## PdAuAg6 (space group P4/mmm), -2.4% biaxial strain in the (001) plane
r2SCAN results
D(E) averaged from about 0.2 eV below to about 0.2 eV above E_F: 0.202 states/eV per atom
ΔE vs. the undeformed cell: 6.812 meV per atom
mean biaxial stress (tension positive): -2.961 GPa

## LiTaO3 (lithium tantalate) (space group Cmcm, orthorhombic)
PBE results
calculated lowest direct bandgap: 3.780 eV
experimental value: LiTaO3 (R3c): smallest direct gap 4.9 eV (298 K)

## Ta2NbCN2 (space group Cm)
PET-OMat-S (machine-learned potential) results
formation enthalpy: -0.89 eV/atom

## ordered GeTe0.5Se0.5, two-dimensional structure
HSE06@PBE results
calculated bandgap: 1.21 eV

## Zr4AlGe (space group P-6m2, hexagonal), lattice parameters set to Zr4AlPb values
rSCAN results
D(E) averaged from about 0.2 eV below to about 0.2 eV above E_F: 0.812 states/eV per atom

## LiNbO3 (lithium niobate) (space group C2/m, monoclinic)
PBE results
calculated lowest direct bandgap: 3.763 eV
experimental value: LiNbO3 (R3c): smallest direct gap 4.3 eV (single crystal, 298 K, direct transition)

## RuWCN (space group P-6m2, hexagonal)
PET-OMat-S (machine-learned potential) results
remark: without LO-TO splitting
maximum zone-center phonon frequency (no LO-TO splitting): 608 cm⁻¹

## barium monoferrite (BaFe2S4) (space group I4/m), +2.4% biaxial strain in the (001) plane
r2SCAN+rVV10 results
remark: doubtful
m_e*: 2.94 m₀

## ScGe2SbS5 (space group P3m1, trigonal)
PBEsol results
calculated bandgap: 0.73 eV

## m-zirconia, [010]–[001] shear strain: +1.2%
PET-OMat-S (machine-learned potential) results
ΔE vs. the undeformed cell: 0.434 meV per atom
shear stress: 0.960 GPa

## GaBP2 (space group R3m)
MACE-MPA-0 (machine-learned potential) results
minimum optical phonon frequency ω_min at the Γ point (imaginary modes negative): 118.4 cm⁻¹

## Mg3Zn5S7Se (space group P3m1, trigonal)
PET-OMat-S (machine-learned potential) results
shear modulus (VRH average): 25.62 GPa
VRH Young's modulus: 67.39 GPa
single-crystal elastic constant C11: 97.63 GPa
single-crystal elastic constant C12: 46.22 GPa
single-crystal elastic constant C13: 36.92 GPa
single-crystal elastic constant C33: 112.1 GPa

## L12 TaRh3 (space group Pm-3m)
MACE-MPA-0 (machine-learned potential) results
remark: without LO-TO splitting
maximum zone-center phonon frequency (no LO-TO splitting): 203 cm⁻¹

## Au3As (space group Pm-3m, cubic)
SCAN results
calculated bandgap: 0.00 eV

## HfNbAlC (space group P-3m1, trigonal), P-3m1 configuration, 17% heteroatomic pairs
PBE results
D(E) averaged from about 0.4 eV below to about 0.4 eV above E_F: 0.356 states/eV per atom

## WMoO6 (space group Cmm2), +1.5% uniaxial strain along [001]
PBE results
remark: doubtful
reciprocal of the direction-averaged inverse hole effective mass: 1.664 m₀